Calculated properties

compound & symmetry & system & theory & remark & vibrational frequency in the harmonic approximation [1/cm] & harmonic LVM frequency for ¹⁰B instead of ¹¹B at the defect B site [1/cm] \\
\hline
diamond cubic Si & Fd-3m & B on Si's site next to Pt on Si's site, charge -1, Cs symmetry, local vibrational mode: the 3rd highest of 3 & r²SCAN & less sure, as it changed much in a smaller cell & 536 & 558 \\